First-principles data

With r²SCAN+U, we obtain for triclinic CoCr3(PO4)6 (P1, No. 1) an average Bader volume of Co of 7.2 Å^3, an average Bader volume of Cr of 6.4 Å^3, an average Bader volume of P of 2.8 Å^3 and an average Bader volume of O of 15.1 Å^3. With r²SCAN, we obtain for La3Pt8Ga (R3m) an average Bader volume of La of 19.6 Å^3, an average Bader volume of Pt of 20.0 Å^3 and an average Bader volume of Ga of 17.2 Å^3. With r²SCAN, we obtain for trigonal CaRuF6 (P312, No. 149) an average Bader volume of Ca of 12.1 Å^3, an average Bader volume of Ru of 10.5 Å^3 and an average Bader volume of F of 15.4 Å^3. With r²SCAN+U, we obtain for monoclinic V3O3(PO4)2 (P2_1/c, No. 14) an average Bader volume of V of 7.6 Å^3, an average Bader volume of P of 2.8 Å^3 and an average Bader volume of O of 15.3 Å^3. With r²SCAN, we obtain for orthorhombic Pd6Au5Al (Cmmm, No. 65) an average Bader volume of Pd of 16.0 Å^3, an average Bader volume of Au of 17.6 Å^3 and an average Bader volume of Al of 6.9 Å^3. Calculations on orthorhombic Ca3Sb4 (Cmcm, No. 63) with r²SCAN+rVV10 yield an average Bader volume of Ca of 15.2 Å^3 and an average Bader volume of Sb of 39.9 Å^3. Calculations on trigonal K3NaCu2F9 (P-3m1, No. 164) with r²SCAN yield an average Bader volume of K of 17.9 Å^3, an average Bader volume of Na of 7.2 Å^3, an average Bader volume of Cu of 7.6 Å^3 and an average Bader volume of F of 13.8 Å^3. With r²SCAN, we obtain for cubic Ra2MgMoO6 (Fm-3m, No. 225) an average Bader volume of Ra of 23.5 Å^3, an average Bader volume of Mg of 5.0 Å^3, an average Bader volume of Mo of 8.4 Å^3 and an average Bader volume of O of 13.1 Å^3. With r²SCAN, we obtain for cubic GdPb3 (Pm-3m, No. 221) an average Bader volume of Gd of 20.9 Å^3 and an average Bader volume of Pb of 31.4 Å^3. Calculations on Sr2Pd4Bi3As (P-4m2) with r²SCAN yield an average Bader volume of Sr of 20.3 Å^3, an average Bader volume of Pd of 23.1 Å^3, an average Bader volume of Bi of 28.4 Å^3 and an average Bader volume of As of 24.5 Å^3. With r²SCAN, we obtain for tetragonal Np2Ni2In (P4/mbm, No. 127) an average Bader volume of Np of 21.4 Å^3, an average Bader volume of Ni of 16.6 Å^3 and an average Bader volume of In of 23.6 Å^3. Calculations on orthorhombic Sr6Ag5Au (Cmmm, No. 65) with r²SCAN yield an average Bader volume of Sr of 21.1 Å^3, an average Bader volume of Ag of 36.9 Å^3 and an average Bader volume of Au of 39.3 Å^3. Calculations on rhombohedral Ca2AuP (R-3m, No. 166) with r²SCAN+rVV10 yield an average Bader volume of Ca of 14.1 Å^3, an average Bader volume of Au of 39.2 Å^3 and an average Bader volume of P of 37.1 Å^3. With r²SCAN, we obtain for tetragonal LaIr2Ga2 (P4/nmm, No. 129) an average Bader volume of La of 20.5 Å^3, an average Bader volume of Ir of 23.6 Å^3 and an average Bader volume of Ga of 13.5 Å^3. With r²SCAN, we obtain for hexagonal Y3Ru2 (P6_3/m, No. 176) an average Bader volume of Y of 17.9 Å^3 and an average Bader volume of Ru of 32.5 Å^3. With r²SCAN, we obtain for tetragonal SrAl3Ge (I4mm, No. 107) an average Bader volume of Sr of 19.5 Å^3, an average Bader volume of Al of 18.3 Å^3 and an average Bader volume of Ge of 34.0 Å^3.